{"compound": "tetragonal Ag2Sc3", "space_group": "P4/mmm", "method": "r²SCAN", "plasma frequency [eV]": 3.36, "rms Fermi velocity [×10⁵ m/s]": 3.41, "resistivity times mean free path [×10⁻¹⁶ Ω m²]": 17.1, "lowest plasma frequency [eV]": 1.47, "highest plasma frequency [eV]": 3.99, "resistivity times mean free path along best axis [×10⁻¹⁶ Ω m²]": 12.6}
{"compound": "rhombohedral PtPd6Ca2SrB2", "space_group": "R-3m", "method": "r²SCAN", "quadrupole coupling size (Ca) [MHz]": 0.288, "highest NQR line (Ca) [MHz]": 0.062, "field gradient Vzz (Pd) [×10²¹ V/m²]": -9.57, "field gradient's asymmetry (Pd)": 0.67, "quadrupole coupling size (Pd) [MHz]": 153, "highest NQR line (Pd) [MHz]": 42.7}
{"compound": "monoclinic Nb2ZrTe6", "space_group": "C2/m", "method": "r2SCAN+rVV10", "electrons per atom (filled shells, Zr 4d)": 3.1, "band centre from the Fermi level (filled shells, Zr 4d) [eV]": -2.40, "electrons per atom (filled shells, Nb 4d)": 4.2, "band centre from the Fermi level (filled shells, Nb 4d) [eV]": -2.47, "electrons per atom (filled shells, Te 5s)": 1.8, "band centre from the Fermi level (filled shells, Te 5s) [eV]": -11.23}
{"compound": "monoclinic IrYNa2O6", "space_group": "P21/c", "method": "r²SCAN", "electrons per atom (filled shells, Y 4d)": 1.2, "band centre from the Fermi level (filled shells, Y 4d) [eV]": -3.18, "electrons per atom (filled shells, Ir 5d)": 5.8, "band centre from the Fermi level (filled shells, Ir 5d) [eV]": -5.83, "electrons per atom (filled shells, O 2p)": 4.9, "band centre from the Fermi level (filled shells, O 2p) [eV]": -2.75}
{"compound": "W2FePt", "space_group": "P4/mmm", "method": "r²SCAN", "electrons per atom (filled shells, W 5d)": 5.0, "band centre from the Fermi level (filled shells, W 5d) [eV]": -3.13, "electrons per atom (filled shells, Fe 3d)": 6.7, "band centre from the Fermi level (filled shells, Fe 3d) [eV]": -2.80, "electrons per atom (filled shells, Pt 5d)": 8.8, "band centre from the Fermi level (filled shells, Pt 5d) [eV]": -4.63}
{"compound": "cubic Sr6Si2NF", "space_group": "Fm-3m", "method": "r2SCAN+rVV10", "elastic constant (C11) [GPa]": 102, "elastic constant (C12) [GPa]": 17.7, "elastic constant (C44) [GPa]": 34.1}
{"compound": "tetragonal BiYb2K2P", "space_group": "P4mm", "method": "r2SCAN+rVV10", "mean Bader charge (K) [e]": 0.74, "mean Bader charge (Yb) [e]": 1.25, "mean Bader charge (Bi) [e]": -1.93, "mean Bader charge (P) [e]": -2.05}
{"compound": "Mo2Rh9Ir", "space_group": "P-1", "method": "r²SCAN", "computed band gap [eV]": 0.0}